First-principles data

Crystal, Symmetry, Method, Remark, Result
KPrGeSe4, "P2_1, #4", r2SCAN+rVV10 and r2SCAN, signs depend on the cell's orientation, d14 -0.8 pC/N; d16 2.1 pC/N; d21 -1.2 pC/N; d22 -8.4 pC/N; d23 5.2 pC/N; d25 -1.3 pC/N
MnTiV2O6, P1, r2SCAN+U and HSE06, signs depend on the cell's orientation, d21 -1.4 pC/N; d22 -0.7 pC/N; d23 0.2 pC/N; d24 -21.2 pC/N; d25 -12.5 pC/N; d26 -6.3 pC/N
BaAg2SiSe3S, "P1, #1", r2SCAN+rVV10 and r2SCAN, signs depend on the cell's orientation, d31 -2.9 pC/N; d32 3.6 pC/N; d33 0.8 pC/N; d34 0.4 pC/N; d35 -3.6 pC/N; d36 -1.2 pC/N
MnAl2Se2S2, "C2, #5", r2SCAN and HSE06, signs depend on the cell's orientation, d34 3.1 pC/N; d36 -0.4 pC/N